{"compound": "a rearranged form of hydroxylated hexagonal La2O3(0001), with OH, after adsorbing 6.7 HF per nm²", "system": "1.20 nm² cell", "method": "r²SCAN+rVV10", "remark": "a rebuilt layer, which a real surface needn't reach; from a provisional projection", "average ICOHP of the intact O–La back bonds before surface modification (lifted surface O bonded to 1 added H) [eV]": -3.16, "ICOHP on the modified surface averaged over the intact backbonds to La neighbors of a raised surface O bearing 1 added H [eV]": -2.83}